Calculated properties

According to PET-OMAD-S (machine-learned potential), B5P3AsSb (space group R3m) has a lowest optical phonon frequency at Γ (imaginary shown as negative) of 82.17 cm-1.
According to DFT (PBEsol), perovskite potassium trifluorozincate (space group Pm-3m, No. 221) (under uniaxial strain of +2% in the [001] direction) has a lowest optical phonon frequency at Γ (imaginary shown as negative) of 114.7 cm-1, a direction-averaged optical dielectric constant of 2.401, a mean long-wavelength refractive index of 1.550 and a Δn (ne − no) of 0.002. In experiments on unstrained KZnF3 (Pm-3m), the refractive index is 1.53 (at 589 nm). In experiments on unstrained KZnF3 (cubic perovskite, Pm-3m), the electronic permittivity is 2.34.
At the MACE-MPA-0 (machine-learned potential) level, AlIn3Cu4O8 (space group P2/m, No. 10) shows a lowest optical phonon frequency at Γ (imaginary shown as negative) of 39.39 cm-1.
At the PET-OMat-S (machine-learned potential) level, V2WTa (space group Fm-3m) shows a lowest optical phonon frequency at Γ (imaginary shown as negative) of 131.2 cm-1.
According to DFT (PBEsol), C11b molybdenum digermanide (+1% equibiaxial strain in (001), other strain components zero) has a lowest optical phonon frequency at Γ (imaginary shown as negative) of 184.7 cm-1.
At the DFT (PBEsol) level, Sb2S2Te (space group I4/mmm, No. 139) (pressure: 2 GPa) shows a lowest optical phonon frequency at Γ (imaginary shown as negative) of -53.90 cm-1.
According to SevenNet-0 (machine-learned potential), BaCa3O (space group Pm-3m, No. 221) has a lowest optical phonon frequency at Γ (imaginary shown as negative) of -231.2 cm-1.
According to PET-OMat-S (machine-learned potential), Al3Co (space group P4/mmm, No. 123) (+1.6% isotropic strain within the (001) plane) has a lowest optical phonon frequency at Γ (imaginary shown as negative) of 55.41 cm-1.
At the DFT (PBE) level, ordered Mg0.5Cd0.5S (space group R-3m, No. 166) shows a lowest optical phonon frequency at Γ (imaginary shown as negative) of 108.1 cm-1, a direction-averaged optical dielectric constant of 6.886 and a mean long-wavelength refractive index of 2.624.
According to DFT (PBEsol), matlockite-type yttrium oxide chloride has a lowest optical phonon frequency at Γ (imaginary shown as negative) of 98.54 cm-1, a direction-averaged optical dielectric constant of 4.429, a mean long-wavelength refractive index of 2.105 and a Δn (ne − no) of -0.063.
According to PET-OMat-S (machine-learned potential), Cu3CS (space group Amm2, No. 38) has a lowest optical phonon frequency at Γ (imaginary shown as negative) of 60.82 cm-1.
According to PET-OMat-S (machine-learned potential), WTaN2 (space group Pmm2, No. 25) (+2% isotropic strain within the (010) plane) has a lowest optical phonon frequency at Γ (imaginary shown as negative) of 131.5 cm-1.
At the MACE-MPA-0 (machine-learned potential) level, AlRuO3 (space group Pm-3m) (remark: not the ground state) shows a lowest optical phonon frequency at Γ (imaginary shown as negative) of -334.1 cm-1.
According to MACE-MPA-0 (machine-learned potential), K3TaNb2O9 (space group Cmmm) has a lowest optical phonon frequency at Γ (imaginary shown as negative) of -191.9 cm-1.
According to PBE+D3(BJ), AuBaTeF (space group P4/nmm, No. 129) has a lowest optical phonon frequency at Γ (imaginary shown as negative) of -26.95 cm-1.
According to PBE+D3, PbFCl-type calcium hydride bromide has a lowest optical phonon frequency at Γ (imaginary shown as negative) of 77.86 cm-1.